r²SCAN molecular dynamics run on silicon (100) (clean p(2×2) buckled-dimer starting surface, added fluorine coverage 13.5 nm⁻²), one impact of a neutral 75 eV Ar atom, incident along the surface normal, impact point 0.1 Å from the centre of the widest gap among the topmost atoms, path 1.44 Å from F at 0.5 Å below the top and 0.89 Å from Si at 3.5 Å below the top, substrate at 0 K, depths relative to the highest host atom, positive downward (remark: one trajectory, not a mean) finished: projectile kinetic energy at 0.7 fs = 75.03 eV, projectile kinetic energy at 4.1 fs = 75.00 eV, projectile kinetic energy at 7.5 fs = 74.77 eV, projectile kinetic energy at 10.9 fs = 73.68 eV, projectile kinetic energy at 14.4 fs = 70.14 eV, projectile kinetic energy at 17.9 fs = 66.22 eV